crystal; space group; theory; remark; formation enthalpy [eV atom⁻¹]
CuCdScS3; Cm; SevenNet-l3i5 (machine-learned potential); -; -0.94
CaCd2GeSi; I4mm; r2SCAN; -; -0.23
rhombohedral Mg1 Pb3 S2 Se2; R3m; PBEsol; -; -0.72
orthorhombic C2 Hf3 N2 Ti1; Pmm2; r2SCAN+rVV10; doubtful: it includes the strain energy of another functional's geometry; -1.66